crystal	space group	case	functional	remark	result	lab value
CaLa2Bi9	P4/mmm, #123	neutral V_{La}, 24-atom supercell	GGA-PBEsol	-	density of states within about 0.4 eV of the Fermi level 0.592 states/eV per atom	-
Zr4O	Pm-3m, #221	neutral V_{Zr} (12-fold site), 40-site supercell, μ_O at the O-rich limit	GGA-PBEsol	-	defect formation energy 1.22 eV	-
EuBi2O4Cl	P4/mmm	neutral Eu vacancy, 32-atom cell	r²SCAN	-	density of states within about 0.4 eV of the Fermi level 0.448 states/eV per atom; spin polarisation near the Fermi level 75.71 %; net spin moment of the cell 15 μB; largest spin moment on one atom 5.787 μB	-
Hf3Zr3GaSb2	P-62m, #189	-	r²SCAN	-	elastic constant C33 162.4 GPa; elastic constant C44 76.37 GPa; Poisson's ratio (Hill average) 0.272; longitudinal speed of sound in a polycrystal 4.689 km/s; transverse speed of sound in a polycrystal 2.625 km/s; elastic Debye temperature 312.8 K	-
(1 0 0) InGa3Al2N6 surface	C2, #5	9.6 Å thick layer	HISS+SOC	-	ionization potential 6.91 eV	-
(1 0 1) NiCuIn4 surface	P4/mmm, #123	7.1 Å thick layer	HSE	-	density of states within about 0.2 eV of the Fermi level 0.419 states/eV per atom	-
BaBe2N2	I4/mcm, #140	-	GGA-PBEsol	-	computed smallest direct gap 1.302 eV	-
(1 0 0) Ni4Cu3Al surface	I4/mmm, #139	9.0 Å thick layer	r²SCAN	-	density of states within about 0.2 eV of the Fermi level 0.678 states/eV per atom	-
Ti4Co5Cu	P4/mmm, #123	-	GGA-PBEsol	-	energy of formation -0.33 eV per atom	-
Cu8Li5Zn	C2/m, #12	-	PET-MAD-S 1.6 (machine-learned potential)	-	shear modulus (Hill average) 29.98 GPa; Young's modulus (Hill average) 79.72 GPa; highest zone-centre vibration of the computed cell 502.1 cm⁻¹; energy of mixing from Cu4Zn3 and Cu4Li3 in the Immm structure -26.36 meV/atom; Poisson's ratio (Hill average) 0.330; longitudinal speed of sound in a polycrystal 4.436 km/s	-
C54 TiGe2	Fddd	-	HSE12	-	computed band gap 0.00 eV	band gap 0 eV (metallic, no gap)
Ba3Pd3Cu	-	thin (001)-oriented layer, thickness: approx. 15 Å, indexing: ordered cell	vdW-DF-cx	-	work function 1.72 eV	-
(0 0 1) Po surface	Pm-3m, #221	9.9 Å thick layer	SOGGA	doubtful: it includes the strain energy of another functional's geometry	surface energy 0.24 J/m²	-
ThPdPb	F-43m, #216	Pt_{Pd}, 1 out of 8	r2SCAN+rVV10	-	substitution energy -0.61 eV	-
Y12SiGeTe6Se4	C2/m, #12	-	DFT-LDA	doubtful: it includes the strain energy of another functional's geometry	energy of mixing from Y6SiTe3Se2 and Y6GeTe3Se2 in the C2/m structure 0.035 meV/atom	-
LiZrNiIn	F-43m, #216	neutral V_{Zr}, 32 atoms per supercell, pure elements as reference	r2SCAN+rVV10	-	defect formation energy 2.12 eV	-
Ca2MgAsSb	Cmc2_1, #36	-	PET-OMAD-S+D3(BJ) (machine-learned potential)	-	energy of formation -1.02 eV per atom	-
AgAl4	I4/m, #87	Sn_{Al} (site 1 of 2), 1 out of 32	HSE	-	density of states within about 0.4 eV of the Fermi level 0.315 states/eV per atom	-
1T-HfSe2	P-3m1, #164	Mn_{Hf}, 1 out of 9	sX-LDA	doubtful: the run may have ended in a false, metastable or unconverged electronic or spin state	computed gap between filled and empty levels 0.000 eV; net spin moment of the cell 1 μB; largest spin moment on one atom 2.458 μB	-
In3AlAs4	Fmm2, #42	-	HSE	-	computed band gap 0.94 eV	-
(1 0 0) BaPd2Sb2 surface	P4/nmm, #129	7.1 Å thick layer	GGA-PBEsol	-	surface energy 0.80 J/m²	-
YScIn2N4	P21/m	Zr substituting for Y, 1 in 4	GGA-PBEsol	-	substitution energy 0.59 eV	-
D03-ordered Fe3Al	-	Nb_{Fe} (next to 4 Al and 4 Fe), 1 out of 24	r²SCAN	doubtful: it includes the strain energy of another functional's geometry	substitution energy 0.73 eV	-
TiHfCN	P4mm, #99	vanadium on the Ti site (next to 5 C and 1 N), 1 out of 12	GGA-PBEsol	-	substitution energy 1.31 eV	-
Sc2Ge2Te5	R3m, #160	Se_{Te} (site 4 of 5), 1 out of 20	rVV10	-	density of states within about 0.4 eV of the Fermi level 0.235 states/eV per atom	-
BaCa2Au2	I4/mmm	(100) surface, 9.6 Å film	MS-PBEl	-	work function 2.61 eV	-
IrCo9	P-6m2, #187	-	GGA-PBEsol	-	density of states within about 0.4 eV of the Fermi level 1.066 states/eV per atom; spin polarisation near the Fermi level -31.86 %; largest spin moment on one atom 1.661 μB	-
MoCS	Cmc21	P substituting for S, 1 in 12	GGA-PBEsol	-	density of states within about 0.4 eV of the Fermi level 0.254 states/eV per atom	-
Sr2Ir2GaSi	P4mm, #99	-	r²SCAN	-	density of states within about 0.4 eV of the Fermi level 0.449 states/eV per atom	-
ZrTiAg	I4mm, #107	-	DFT-LDA	doubtful: it includes the strain energy of another functional's geometry	energy of formation -0.07 eV per atom	-
Mo3VS6Se2	Cm, #8	neutral v_{Mo} (next to 2 S and 4 Se), 24 atoms per supercell, pure elements as reference	r2SCAN+D3(BJ)	doubtful: the cell, or its vacuum, may be too small for this result	defect formation energy 5.62 eV	-
Ca6S5	C2/m, #12	neutral V_{S} (site 3 of 3), 33-site supercell, μ_S at the S-rich limit	r2SCAN+D4	-	defect formation energy 5.42 eV	-